monoclinic Cd4GeSe6 in Cc, No. 9 by r²SCAN+rVV10 -> energy of formation -0.61 eV per atom
Ti3GeO8 in I-42m by HSE -> energy of formation -2.69 eV per atom
rhombohedral Zn17Mg2 in R-3m, No. 166 by r²SCAN -> energy of formation -0.02 eV per atom
tetragonal Al5AgTe8 in P-42m, No. 111 by r²SCAN+rVV10 -> energy of formation -0.48 eV per atom
triclinic ordered ReSe0.5S1.5 in P-1, No. 2 by r²SCAN+rVV10 -> energy of formation -0.62 eV per atom
zeta-phase Ta4C3, without spin polarization by r²SCAN -> energy of formation -0.71 eV per atom
Na3Bi2(BO3)3 in P21/c by r²SCANh -> energy of formation -2.06 eV per atom
tetragonal Zn2GeS4 in I-42m, No. 121 by HSE -> energy of formation -0.71 eV per atom